RhRuCaC₂ (I4̄m2) / r²SCAN / formation energy: 0.1 eV/atom
Y₂YbSe₄ (Pnma) / r2SCAN+rVV10 / formation energy: -2.2 eV/atom
Na3Ca2ZrO6 (C2/m) / r²SCAN / formation energy: -2.6 eV/atom
AgPdHf (I4mm) / r²SCAN / formation energy: -0.5 eV/atom
ZnPtBa (P6̄m2) / r²SCAN / formation energy: -0.7 eV/atom
PdAg₂Tl₂O₆ (C2/m) / r²SCAN / formation energy: -0.5 eV/atom
InHf₄SiC₂ (P6̄m2) / r²SCAN / formation energy: -0.8 eV/atom
Cs2AcPu3O12 (C2/m) / r²SCAN / formation energy: -2.7 eV/atom
Mg3PdAu (Cmcm) / r²SCAN / formation energy: -0.6 eV/atom
NdSrH₅ (I4₁md) / r²SCAN / formation energy: -0.7 eV/atom
IrRhV₂ (P4/mmm) / r²SCAN / formation energy: -0.5 eV/atom
CsCdBrCl2 (P4/mmm) / r2SCAN+rVV10 / formation energy: -1.7 eV/atom
C₁₄H₁₀ClN₃S₂ (P2₁) / r2SCAN+rVV10 / formation energy: 0.1 eV/atom
Co₂Fe₃TiP₆O₂₄ (R3) / r2SCAN+U / formation energy: -2.2 eV/atom
InCrAsO6 (P42nm) / r2SCAN+U / formation energy: -1.7 eV/atom
RbPu2Cl5 (I4/mcm) / r2SCAN+rVV10 / formation energy: -2.3 eV/atom
Ta₂AgLaO₇ (I4̄m2) / r²SCAN / formation energy: -2.9 eV/atom
Ba₈As₅H (I4̄) / r2SCAN+rVV10 / formation energy: -1.3 eV/atom
C₈H₁₆CuN₄O₂ (P1̄) / r2SCAN+rVV10 / formation energy: -0.2 eV/atom
Pt₅Mg₂Ge (Pbam) / r²SCAN / formation energy: -0.7 eV/atom
InSrTl₂I₆ (R3) / r2SCAN+rVV10 / formation energy: -1.0 eV/atom
Pb₃Lu₅ (P6₃/mcm) / r²SCAN / formation energy: -0.6 eV/atom
Ba2SrLaO4 (P2/m) / r²SCAN / formation energy: -2.9 eV/atom
Zn₄Ni₅W (P4/mmm) / r²SCAN / formation energy: -0.2 eV/atom
Zn₂Pt₃Ta (P4/mmm) / r²SCAN / formation energy: -0.7 eV/atom
Pb₂Cs₃Cl₇ (I4/mmm) / r2SCAN+rVV10 / formation energy: -1.9 eV/atom
RbLuMnSe3 (Cmcm) / r2SCAN+rVV10 / formation energy: -1.6 eV/atom
UMgCsSe₃ (P2₁/m) / r2SCAN+rVV10 / formation energy: -1.5 eV/atom
RuCs₄O₄ (C2/m) / r2SCAN+rVV10 / formation energy: -1.4 eV/atom
C9H15NO7S (P1) / r2SCAN+rVV10 / formation energy: -0.5 eV/atom
AmCu₆O₈Cl (Fm3̄m) / r2SCAN+U / formation energy: -1.2 eV/atom
C5H14AsNO4 (P21) / r2SCAN+rVV10 / formation energy: -0.5 eV/atom